DFT results

Task: estimate the transition-state theory on RPBE with PBEsol's prefactor result for a single Ir adatom at an A step (with a square microfacet) of Pt(111) (remark: the same calculation in r2SCAN+rVV10 missed its lab check on barriers; functionals disagree on its spin).
Answer: terrace diffusion hop rate per path at 25 °C 5.4e+08 s⁻¹, terrace diffusion hop rate per path at 100 °C 3.1e+09 s⁻¹, terrace diffusion hop rate per path at 250 °C 2.2e+10 s⁻¹ and terrace diffusion hop rate per path at 400 °C 6.7e+10 s⁻¹

Q: What does transition-state theory on PBEsol with r2SCAN+rVV10's prefactor give for an isolated Bi atom adsorbed at the B-type ledge of Ir(111) (triangular microfacet geometry) (remark: the same calculation in r2SCAN+rVV10 missed its lab check on barriers)?
A: The terrace diffusion hop rate per path at 25 °C is 1.1e+08 s⁻¹, the terrace diffusion hop rate per path at 100 °C is 7.3e+08 s⁻¹, the terrace diffusion hop rate per path at 250 °C is 6.5e+09 s⁻¹ and the terrace diffusion hop rate per path at 400 °C is 2.2e+10 s⁻¹.

Q: What does transition-state theory on PBEsol give for a single Sb adatom at a close-packed step of Nb(110) (remark: the same calculation in r2SCAN+rVV10 missed its lab check on barriers)?
A: The terrace diffusion hop rate per path at 25 °C is 1.3e+06 s⁻¹, the terrace diffusion hop rate per path at 100 °C is 2.2e+07 s⁻¹, the terrace diffusion hop rate per path at 250 °C is 5.6e+08 s⁻¹ and the terrace diffusion hop rate per path at 400 °C is 3.3e+09 s⁻¹.